Computed values

Q: What does transition-state theory on ωB97M-V//r²SCAN+rVV10 give for dicarbonyl(cyclopentadienyl)cobalt adsorbed on a-SiO2 (4.1 OH/nm²) (1.45 nm² cell, gas at 10 Pa) (remark: not checked against measurements; one patch of a glass that a learned potential made; the slab has a lower form)?
A: The log10(equilibrium coverage) of the molecularly adsorbed species at 250 °C, as a fraction of sites and with reactions neglected is -4.8.